First-principles data

| Compound | Space group | Theory | Remark | Result |
|---|---|---|---|---|
| hexagonal MgCrN2 | No. 194 | DFT-r2SCAN | With all its spins parallel, the crystal lies 33 meV per spin above this order in r2SCAN, which is far less than in the model. So its spins don't follow the model, and none of these values can be relied on | average spin moment m_s per Cr site including the moments it induces 0.55 Bohr magnetons |
| monoclinic CoMnSeO6 | No. 15 | r2SCAN+U | - | average spin moment m_s per Mn site including the moments it induces 4 Bohr magnetons |
| triclinic ordered Rb0.5K0.5FeBr4 | No. 2 | r2SCAN+U+rVV10 | - | average spin moment m_s per Fe site including the moments it induces 5 Bohr magnetons |
| monoclinic Rb2AuF6 | No. 12 | DFT-r2SCAN | - | average spin moment m_s per Au site including the moments it induces 1 Bohr magnetons |
| infinite-layer SrFeO2 | - | DFT-r2SCAN | - | average spin moment m_s per Fe site including the moments it induces 3.85 Bohr magnetons |
| orthorhombic MnGa2MoO8 | No. 65 | r2SCAN+U | - | average spin moment m_s per Mn site including the moments it induces 3 Bohr magnetons |
| LaCuO3 | Pm-3m | DFT-r2SCAN | With all its spins parallel, the crystal lies 52 meV per spin above this order in r2SCAN, which is far less than in the model. So its spins don't follow the model, and none of these values can be relied on | average spin moment m_s per Cu site including the moments it induces 0.88 Bohr magnetons |
| tetragonal V2FeRh | No. 123 | DFT-r2SCAN | - | average spin moment m_s per V site including the moments it induces 1.56 Bohr magnetons; average spin moment m_s per Fe site including the moments it induces 2.27 Bohr magnetons |
| Ba2YWO6 | P42/m | r2SCAN+U | - | average spin moment m_s per W site including the moments it induces 1 Bohr magnetons |
| triclinic Nb4VO12 | No. 1 | r2SCAN+U | - | average spin moment m_s per V site including the moments it induces 1 Bohr magnetons |
| Ba2VH6 | Fm-3m | DFT-r2SCAN | - | average spin moment m_s per V site including the moments it induces 3 Bohr magnetons |
| W2CrMn3 | R-3m | DFT-r2SCAN | - | average spin moment m_s per Cr site including the moments it induces 1.46 Bohr magnetons; average spin moment m_s per Mn site including the moments it induces 2.15 Bohr magnetons |
| monoclinic AgMgCr2O8 | No. 12 | DFT-r2SCAN | - | average spin moment m_s per Ag site including the moments it induces 1 Bohr magnetons |
| V12MnAl3 | Pmmm | DFT-r2SCAN | - | average spin moment m_s per Mn site including the moments it induces 1.96 Bohr magnetons |
| cubic Ca4Ru6O19 | No. 197 | DFT-r2SCAN | - | average spin moment m_s per Ru site including the moments it induces 2.42 Bohr magnetons |
| rhombohedral Co(ClO4)2 | No. 148 | r2SCAN+rVV10 | - | average spin moment m_s per Co site including the moments it induces 3 Bohr magnetons |
| orthorhombic LiEuAs | No. 62 | r2SCAN+U | - | average spin moment m_s per Eu site including the moments it induces 6.98 Bohr magnetons |
| orthorhombic K2ReF8 | No. 62 | DFT-r2SCAN | - | average spin moment m_s per Re site including the moments it induces 1 Bohr magnetons |
| monoclinic MnP2S6 | No. 15 | DFT-r2SCAN | - | average spin moment m_s per Mn site including the moments it induces 5 Bohr magnetons |
| hexagonal MnTi3O8 | No. 186 | r2SCAN+U | - | average spin moment m_s per Mn site including the moments it induces 3 Bohr magnetons |
| monoclinic K2FeP2S6 | No. 14 | DFT-r2SCAN | - | average spin moment m_s per Fe site including the moments it induces 4 Bohr magnetons |
| monoclinic GdNi2O4 | No. 15 | r2SCAN+U | - | average spin moment m_s per Gd site including the moments it induces 7 Bohr magnetons |
| triclinic Cu2FeSbO6 | No. 1 | r2SCAN+U | - | average spin moment m_s per Fe site including the moments it induces 5 Bohr magnetons |
| cubic CaFe3Ti4O12 | No. 204 | r2SCAN+U | - | average spin moment m_s per Fe site including the moments it induces 4 Bohr magnetons |
| rhombohedral TlGdSeS | No. 160 | r2SCAN+rVV10 | - | average spin moment m_s per Gd site including the moments it induces 7 Bohr magnetons |
| CeCoF6 | R-3m | r2SCAN+U | - | average spin moment m_s per Co site including the moments it induces 3 Bohr magnetons |
| MoCr4Pt | F-43m | DFT-r2SCAN | With all its spins parallel, the crystal lies 5.5 meV per spin above this order in r2SCAN, which is far less than in the model. So its spins don't follow the model, and none of these values can be relied on | average spin moment m_s per Cr site including the moments it induces 0.77 Bohr magnetons |
| tetragonal Y2MnPt3Si4 | No. 115 | DFT-r2SCAN | - | average spin moment m_s per Mn site including the moments it induces 3.57 Bohr magnetons |
| triclinic C26H24CoN2O12 | No. 2 | r2SCAN+rVV10 | - | average spin moment m_s per Co site including the moments it induces 3 Bohr magnetons |
| orthorhombic LaY2Pd | No. 63 | DFT-r2SCAN | - | average spin moment m_s per La site including the moments it induces 0.43 Bohr magnetons; average spin moment m_s per Y site including the moments it induces 0.37 Bohr magnetons |
| Hf4Mn2In5 | P2/m | DFT-r2SCAN | - | average spin moment m_s per Mn site including the moments it induces 2.23 Bohr magnetons |
| Rb2Co(SO4)2·6H2O | P21/c | r2SCAN+U | - | average spin moment m_s per Co site including the moments it induces 3 Bohr magnetons |